DFT results

formula & space group & system & observed & functional & remark & result \\
\hline
ZnOsCs2C6N6 & Fm-3m, cubic & - & - & MACE-MPA-0 (machine-learned potential) & - & average volume per atom 19.6 Å³ per atom \\
Re9C2N & P-62m, hexagonal & - & - & PET-OMAD-S (machine-learned potential) & - & polycrystalline shear modulus in the Voigt-Reuss-Hill approximation 213.8 GPa; VRH Young's modulus 541.4 GPa; highest Γ-point phonon frequency of the simulation cell 678.6 cm-1; Re3N–Re3C mixing energy (P-6m2 endmembers as reference) -12.11 meV per atom; Poisson's ratio (Voigt–Reuss–Hill average) 0.266; polycrystalline P-wave velocity 5.863 km/s \\
Zr2GaSb3 & P-4m2 & - & - & r2SCAN & - & average volume per atom 22.6 Å³ per atom \\
PbZnF6 & R-3, rhombohedral & - & - & PBEsol & without LO-TO splitting & highest phonon wavenumber at q = 0 (without LO–TO splitting) 522 cm-1 \\
SnZn2GeN4 & I-4, tetragonal & uniaxially strained by +0.5% along [001] & - & PBEsol0+SOC & - & computed min. direct gap 2.612 eV \\
CuAu-ordered AlCuSe2 & - & uniaxially strained by -1.6% along [110] & unstrained AlCuSe2 (chalcopyrite, I-42d): density = 4.7 g/cm³ & HSE06+D3 & doubtful: the cell may not be fully relaxed & cell length a 3.876 Å; unit cell dimension c 5.759 Å; density ρ 4.771 g cm⁻³; mean distance to the closest neighbouring atom 2.457 Å; minimum distance from Cu to its nearest neighbors 2.457 Å; distance from Cu to its farthest first-shell neighbor 2.777 Å \\
AlZnAu2Li & P3m1, trigonal & - & - & SevenNet-0 (machine-learned potential) & - & second-order elastic constant C44 6.38 GPa; Poisson's ratio (Voigt–Reuss–Hill average) 0.414; polycrystalline P-wave velocity 3.105 km/s; vt (polycrystal) 1.189 km/s; elastic-constant Debye temperature TD 154.0 K \\
Al4GeHfO10 & Amm2, orthorhombic & - & - & r2SCAN+D3(BJ) & - & electron effective mass 0.53 m_0 \\